First-principles data

Compound  Case  Method  Remark  Initial-state chemical shift of the O 1s binding energy from its mean in the defect-free film [eV]  Initial-state chemical shift of the O 1s XPS binding energy from the same atom's defect-free value [eV]
amorphous InGaZnO4  O atom (bonded to 1 Ga and 2 Zn; 1.71 Å from the defect) at interstitial H (charge -1; as a hydroxyl; nearest metals Ga at 2.4 Å, Ga at 2.4 Å, Zn at 2.6 Å, Zn at 3.1 Å and Zn at 3.1 Å)  DFT-r2SCAN  not checked against measurements; a learned potential made the glass; metals trap two of the electrons, and in HSE06 such forms are almost never as stable as charge +1; includes a lasting rearrangement of the glass; without the cell's charged background, about 0.2 eV higher per unit of positive charge; with the core hole its sign may differ  -0.20  0.30